At the ωB97M-V//ωB97X-D3(BJ) level, the reactant complex of the gas-phase reaction H2O + Si(OH)3(Si(OH)3) → SiH(OH)3 + Si(OH)4 (singlet; second reactant: a molecular model of an oxygen vacancy, which is an Si-Si bond; surface modeled: silica) (remark: not checked against measurements) shows a 298 K enthalpy referenced to the isolated reactants of -38.7 kJ/mol.
According to rev-vdW-DF2//r²SCAN+rVV10, the reaction MoO2Cl2 → MoO2Cl* + Cl* at a full inhibitor layer of pyridine (bound by pyridine → C5H4N* + ½ H2; 4.7 per nm²) on bare W(110) surface (1.48 nm² periodic slab model) (remark: not checked against measurements; other bonds change too; the inhibitors move aside, over an unknown barrier) has an energy of the adsorbed products relative to the separated reactants of -1.70 eV.